DFT results

Ba8Te4Se3S (R-3m) / r²SCAN+rVV10 / calculated electronic band gap Eg with SOC included: 1.71 eV
ZnMn2GeO6 (R3) / r²SCAN+U / opposite-spin valence band edge below the VBM: 1.75 eV / opposite-spin conduction band edge above the CBM: 1.03 eV
Hf₃NbAl₈ intermetallic (R3m, no. 160) / r2SCAN / reflectance at 450 nm: 57 % / reflectance at 550 nm: 57 % / reflectance at 633 nm: 58 % / reflectance at 650 nm: 58 %
γ2-CoZn₁₃ / r2SCAN / calculated electronic band gap: 0.00 eV
magnesium titanium iridium boride (Mg₂TiIr₅B₂) (P4/mbm, no. 127) / r2SCAN (remark: metallic, and in good metals electrons carry most of the heat) / K/μ: 2.00 / longitudinal sound velocity: 5.40 km s⁻¹ / sound velocity vT (shear mode): 2.96 km s⁻¹ / Debye-averaged speed of sound: 3.30 km s⁻¹ / θD: 416 K / theoretical minimum κL: 1.1 W/mK
TaNbSi (Fmmm) / r2SCAN / average atomic basin volume of tantalum from Bader analysis: 16.6 Å^3 / average atomic basin volume of niobium from Bader analysis: 15.5 Å^3 / average atomic basin volume of silicon from Bader analysis: 16.3 Å^3
lanthanum chromium titanium oxide (LaCrTiO₆) (P3̄1c, no. 163) / r²SCAN+U / cell volume per atom: 12.6 Å³ per atom
barium magnesium antimonide (BaMg₂Sb₂) (P3̄m1, no. 164) / r²SCAN+rVV10 / effective mass of electrons in the (001) plane: 0.26 m0 / conduction-band effective mass along c: 1.7 m0
Sr₅Ag₂ intermetallic (C2/c, no. 15) / r2SCAN / stiffness coefficient c44: 11.2 GPa / stiffness coefficient c55: 11.3 GPa / stiffness coefficient c66: 2.3 GPa / stiffness coefficient c15: -1.3 GPa / stiffness coefficient c25: -1.0 GPa / stiffness coefficient c35: 0.1 GPa
aluminum plutonium fluoride (AlPuF₆) (Fm3̄m, no. 225) / r2SCAN / electron DOS effective mass: 27 m0 / effective conduction band density of states (300 K): 3.5e+21 per cm³ / energy difference from the first conduction band to the next with the same spin: 0.00 eV / separation between Ec↑ and Ec↓: 1.71 eV / DOS effective mass m*_DOS (holes): 38 m0 / effective density of states for holes at room temperature: 5.9e+21 per cm³
Sc₂Ir₂Zn intermetallic (C2/c, no. 15) / r2SCAN / worst-axis resistivity scaling figure of merit ρ0 × λ: 36.2 ×10⁻¹⁶ Ω m²
NbNiRuGa intermetallic (I4̄m2, no. 119) / r2SCAN / nearest-neighbour bond length d(Nb–Ni): 2.67 Å / nearest-neighbour bond length d(Nb–Ru): 2.67 Å / nearest-neighbour bond length d(Ni–Ga): 2.67 Å
Ba(SeH)F (Amm2) / r2SCAN / Eg (r2SCAN, no SOC): 3.22 eV
SSn₆Te₅ (C2/m, no. 12) / r²SCAN+rVV10 / principal EFG component Vzz at the S site: 0.47 ×10²¹ V/m² / quadrupole asymmetry parameter for sulfur: 0.03 / S quadrupolar coupling magnitude: 0.782 MHz / S NQR frequency ν_NQR (highest line): 0.391 MHz
lanthanum nickel ruthenium phosphide (La₃Ni₂Ru₂P₄) (P3̄m1, no. 164) / r2SCAN / B0: 127 GPa
sodium indium aluminum sulfide (Na₄In₃AlS₈) (R3̄m, no. 166) / r2SCAN / conduction-band effective mass: 0.43 m0
TmFe₆Sn₆ intermetallic (P6/mmm, no. 191) / r2SCAN / magnitude of the Fe spin magnetic moment with spin-orbit coupling, excluding 4f moments: 2.72 μB
CaOs2P2 (I4/mmm) / r2SCAN / worst-axis resistivity scaling figure of merit ρ0 × λ: 22.6 ×10⁻¹⁶ Ω m²
YHf2ZrN4 (Imma) / r2SCAN / avg. Bader charge (Y): 1.78 e / avg. Bader charge (Hf): 2.15 e / avg. Bader charge (Zr): 1.88 e / avg. Bader charge (N): -1.99 e
Sr3BiTe4 (I4/mmm) / r²SCAN+rVV10 / real part of the relative permittivity at 633 nm: 3.7 / imaginary part of the dielectric constant at a wavelength of 633 nm: 0.23
potassium bismuth copper sulfide (K₃Bi₅Cu₂S₁₀) (Pnnm, no. 58) / r²SCAN+rVV10 / conduction-band effective mass along c: 0.17 m0 / electron effective mass along b: 23 m0 / electron mass parallel to the a-axis: 34 m0
C₇H₇Cl₂NO₂S (P1̄, no. 2) / r²SCAN+rVV10 / electron mass parallel to the a-axis: 2.0 m0 / electron effective mass in a direction tilted 4 degrees from the perpendicular to the ab plane: 29 m0
SrNi₅Sn₂ intermetallic (Immm, no. 71) / r2SCAN / unscreened free-electron (Drude) plasma energy: 3.45 eV / minimum unscreened plasma energy over polarizations: 3.21 eV / lowest volume plasmon energy Ep: 13.53 eV / quasi-static Q_LSPR (−ε1/ε2) at 633 nm: 0.52 / solar energy absorption of an opaque layer: 38 % / VLT (10 nm film): 36 %
mullite-type Mn₂O₅Sm / r²SCAN+U / stiffness coefficient c11: 208 GPa / stiffness coefficient c12: 111 GPa / stiffness coefficient c13: 120 GPa / stiffness coefficient c22: 367 GPa / stiffness coefficient c23: 119 GPa / stiffness coefficient c33: 346 GPa
6H-Ba₃NdO₉Ru₂ / r2SCAN (remark: 4f levels left out) / convex hull distance ΔE_hull: 0.0 meV per atom / calculated density: 6.55 g/cm3 / net magnetic moment excluding 4f moments: 0.00 μB per formula unit
Pt6InAs (P4/mmm) / r2SCAN / plasma frequency ωp: 2.86 eV / root-mean-square Fermi velocity: 2.85 ×10⁵ m/s / ρλ: 18.4 ×10⁻¹⁶ Ω m² / minimum plasma frequency: 2.80 eV / maximum Drude plasma frequency: 2.90 eV / electrical resistivity times electron mean free path (ρ·λ) for transport along the best axis: 17.6 ×10⁻¹⁶ Ω m²
barium calcium yttrium selenide (Ba₂CaYSe₄) (P2/m, no. 10) / r²SCAN+rVV10 / cell volume per atom: 29.5 Å³ per atom
Se2S (C2) / r²SCAN+rVV10 / energy offset between the first and second valence bands: 0.59 eV
NiCuGa intermetallic (Cm, no. 8) / r2SCAN / nearest-neighbour bond length d(Ni–Ga): 2.41 Å / nearest-neighbour bond length d(Cu–Ga): 2.44 Å / smallest copper–copper separation d_min: 2.47 Å
nickel zirconium sulfide (NiZrS₂) (Pnma, no. 62) / r2SCAN / onset of interband transitions: 0.32 eV / solar energy absorption of an opaque layer: 56 % / VLT (10 nm film): 39 % / spectral width of the hyperbolic regime: 0.00 eV / interband ε2 averaged over 800–2500 nm: 20
VCo₂Rh intermetallic (P4/mmm, no. 123) / r2SCAN / site-averaged V spin moment (incl. induced contributions): 1.09 μB / site-averaged Co spin moment (incl. induced contributions): 1.46 μB
barium lanthanum plutonium oxide (BaLaPuO₆) (P3̄1c, no. 163) / r²SCAN+U / local magnetic moment on Pu: 1.25 μB / local magnetic moment on O: -0.08 μB